Simulation summary

- the aqueous cleavage of the Ge-Ge bond of GeH2(GeH3)-GeH3 (a cluster model of germanium) by HF2⁻, 1 further explicit water, etchant at 1 mol/L, direct path with no adduct: LC-ωPBE-D3(BJ)/SMD//B3LYP-D4 (remark: this method missed its lab check; the change with temperature is unreliable; a lower path may exist; with so few waters the barrier may be far off; ωB97M-V's barriers for Ge and SiGe are far above those from measured etch rates) log10(k<sub>Eyring</sub>/s⁻¹) per bond at 80 °C with 1 mol/L etchant -12.0